First-principles data

Q: What does PBEsol ΔSCF on r2SCAN+rVV10 geometries give for a surface Ga atom (bonded to 5 O; 1.7 Å below the adsorbate-free surface's top heavy atom) beside reacted TaCl5 (split into Cl4Ta (on Ga and O) and Cl (on Ga)) on bare β-Ga2O3(010) (coverage 0.73 per nm²) (remark: its lab check passed, but had no case like this; the surface is metastable, as it has a lower form; its calibration, in a metal, may not carry over; other products may be lower)?
A: The core-level Ga 2p3/2 binding energy (from the vacuum level of the adsorbate-free surface, calibrated to one measured line) is 1123.29 eV.